Simulation summary

Task: estimate the DFT (PBEsol) result for the jump of one solute Rh atom into a neighboring Ru vacancy in Ru in P63/mmc (2.7 Å jump with fractional vector 1, 1, 0) (remark: not checked against measurements).
Answer: energy barrier 2.32 eV